Computed values

initially bare rutile SnO2(110), after adsorbing 2.3 HF per nm², 1.29 nm² cell by r²SCAN+rVV10 (remark: from a provisional projection; sensitive to the slab's thickness) -> mean ICOHP for F-Sn pairs where the added F binds to 1 Sn -5.32 eV, mean F-Sn bond order (ICOBI) for added F bonded to 1 Sn 0.50